{"compound": "Mg4SnSe5", "space_group": "Imm2", "method": "DFT-HSE06", "V/N [Å³/atom]": 28.3}
{"compound": "HKS", "space_group": "R3m", "method": "MACE-MPA-0 (machine-learned potential)", "V/N [Å³/atom]": 24.7}
{"compound": "BeSeTeZn", "space_group": "Pmc2₁", "method": "DFT-r2SCAN", "V/N [Å³/atom]": 22.5}
{"compound": "SeZr", "space_group": "P6₃/mmc", "method": "DFT-PBEsol", "V/N [Å³/atom]": 19.3}